First-principles data

crystal  system  functional  remark  result
non-crystalline SiO<sub>2</sub> with 4.1 surface OH groups per square nanometer  reaction [CH3O3S]* + HfCp(NMe2)3 → NMe2* + [CH3O3S]Hf(C5H5)(NMe2)2 (HfCp(NMe2)3 = (cyclopentadienyl)tris(dimethylamido)hafnium) at a full inhibitor layer of methanesulfonic acid (bound by MeSO3H + OH* → CH3SO3* + H2O; 3.4 per nm²), in-plane cell area 1.45 nm², pressure of the gas 10 Pa  transition-state theory on HSE06-D3(BJ)//r2SCAN+rVV10  not checked against measurements; one patch of a glass that a learned potential made; the slab has a lower form; with estimated vibrations  lg(k<sub>des</sub>/s⁻¹) for gaseous product desorption, T = 250 °C 12.9
non-crystalline HfO<sub>2</sub> with 6.7 surface OH groups per square nanometer  reaction O-H* + Hf(OtBu)4 → O-Hf(OtBu)3* + tBuOH (Hf(OtBu)4 = tetrakis(tert-butoxo)hafnium) at a full inhibitor layer of trimethoxy(propyl)silane (bound by Si(nPr)(OMe)3 + H* → SiC5H13O2* + CH4O; 2.5 per nm²), less one molecule per cell,, in-plane cell area 1.19 nm², pressure of the gas 10 Pa  transition-state theory on ωB97M-V//r2SCAN+rVV10  not checked against measurements; one patch of a glass that a learned potential made; with estimated vibrations  lg(k<sub>des</sub>/s⁻¹) for gaseous product desorption, T = 250 °C 12.3
H-terminated Si(100)-(2×1), one H per surface dimer atom  reaction Si-H* + HfCpCl3 → Si-Cl* + HfH(C5H5)Cl2 (HfCpCl3 = trichloro(cyclopentadienyl)hafnium), in-plane cell area 1.18 nm², pressure of the gas 10 Pa  transition-state theory on ωB97M-V//r2SCAN+rVV10  not checked against measurements  lg(k<sub>des</sub>/s⁻¹) for gaseous product desorption, T = 250 °C 12.3
amorphous Si<sub>3</sub>N<sub>4</sub> with 4.3×10¹⁴ cm⁻² NH<sub>2</sub> and 4.3×10¹⁴ cm⁻² NH  reaction N-H* + Ru(EtCp)2 → N-Ru(EtCp)* + EtCpH (Ru(EtCp)2 = bis(ethylcyclopentadienyl)ruthenium) at a full inhibitor layer of HCOOH (bound by HCOOH + NH2* → CHO2* + NH3; 4.3 per nm²), in-plane cell area 1.16 nm², pressure of the gas 10 Pa  transition-state theory on r2SCAN+rVV10  not checked against measurements; its edge-sharing tetrahedra may be unusually reactive; one patch of a glass that a learned potential made; the slab has a lower form; with estimated vibrations  lg(k<sub>des</sub>/s⁻¹) for gaseous product desorption, T = 250 °C 5.7; base-10 logarithm of the reactive sticking coefficient, 250 °C -23.2